## Ag$_3$Bi$_3$MnSe$_8$ (space group R$\bar{3}$m, No. 166)
r²SCAN+rVV10 results
PDOS(E$_F$) of silver 4d orbitals per eV per atom of Ag: 0.16
PDOS(E$_F$) of bismuth 6s orbitals per eV per atom of Bi: 0.094
PDOS(E$_F$) of bismuth 6p orbitals per eV per atom of Bi: 0.049
PDOS(E$_F$) of manganese 3d orbitals per eV per atom of Mn: 0.50
PDOS(E$_F$) of selenium 4p orbitals per eV per atom of Se: 0.45

## Sr$_2$RhPt$_3$Ge$_4$ (space group P$\bar{4}$m2, No. 115)
DFT (r2SCAN) results
crystallographic density D$_x$: 9.90 g/cm3

## Co$_3$Si$_7$ (space group Im$\bar{3}$m, No. 229)
DFT (r2SCAN) results
Co 3d PDOS per atom integrated over occupied states: 8.1
mean energy of the filled cobalt 3d states measured from the valence band edge: -3.04 eV
Si 3p PDOS per atom integrated over occupied states: 2.7
mean energy of the filled silicon 3p states measured from the valence band edge: -5.07 eV

## BaMnP2O7 (space group P21/c)
r²SCAN+U results
average Ba Bader charge: 1.70 e
average Mn Bader charge: 1.59 e
average P Bader charge: 3.87 e
average O Bader charge: -1.58 e

## C$_{10}$H$_7$N$_5$O$_2$ (space group Cc, No. 9)
hybrid DFT (HSE06) results
calculated direct gap E$_g$^dir: 2.40 eV
calculated band gap with SOC: 2.38 eV

## LaNiAuGe2 (space group P4/nmm)
DFT (r2SCAN) results
real relative permittivity (n² − k²) at 633 nm: 1.3
imaginary part of the dielectric function at 633 nm: 15

## Ti$_2$CoRhBi$_2$ (space group Pm, No. 6)
DFT (r2SCAN) results
V/N: 19 Å³/atom

## LaAg$_6$Zn$_2$ (space group P4/mmm, No. 123)
DFT (r2SCAN) results
ħω_p: 4.77 eV
√⟨v_F²⟩: 6.28 ×10⁵ m/s
product of electrical resistivity ρ and carrier mean free path λ: 14.7 ×10⁻¹⁶ Ω m²
lowest Drude plasma frequency: 4.44 eV
largest principal value of ω$_p$: 4.93 eV
product of resistivity and electron mean free path along the most favourable axis: 13.4 ×10⁻¹⁶ Ω m²

## TaAl$_2$ (space group Cmcm, No. 63)
DFT (r2SCAN) results
ε$_2$ at 0.5 eV excluding the intraband (Drude) term: 36
ε$_2$ at 0.75 eV excluding the intraband (Drude) term: 32
ε$_2$ at 1 eV excluding the intraband (Drude) term: 27
ε$_2$ at 1.25 eV excluding the intraband (Drude) term: 21
ε$_2$ at 1.5 eV excluding the intraband (Drude) term: 19
ε$_2$ at 2 eV excluding the intraband (Drude) term: 20

## Pd$_3$S$_8$ (space group R$\bar{3}$, No. 148)
DFT (r2SCAN) results
PDOS(E$_F$) of palladium 4d orbitals per eV per atom of Pd: 0.51
PDOS(E$_F$) of sulfur 3p orbitals per eV per atom of S: 0.31

## nickel metasilicate (NiSiO$_3$) (space group C2/c, No. 15)
r²SCAN+U results
compression modulus: 125 GPa

## CaAg$_3$ (space group Pmmn, No. 59)
DFT (r2SCAN) results
density of states at the Fermi energy: 0.34 per eV per atom

## SrAgCrTe3 (space group P21/m)
r²SCAN+rVV10 results
energy above the convex hull: 54 meV per atom
cohesive energy per atom: 3.57 eV/atom
crystallographic density D$_x$: 6.41 g/cm3
formation energy E$_f$ calculated with spin–orbit coupling (SOC): -0.831 eV/atom

## FeSeO$_4$·H$_2$O (space group C2/c, No. 15)
hybrid DFT (HSE06) results
size of the largest magnetic moment inside any iron atomic sphere: 3.47 μ_B

## YMg$_5$In$_6$ (space group Immm, No. 71)
DFT (r2SCAN) results
ε$_2$ at 3 eV excluding the intraband (Drude) term: 12
ε$_2$ at 5 eV excluding the intraband (Drude) term: 2.6

## CaPt3AuB (space group P6/mmm)
DFT (r2SCAN) results
CIELAB lightness: 81
color coordinate a*: -1
CIELAB b* (+ yellow, − blue): 4
C*$_{ab}$: 4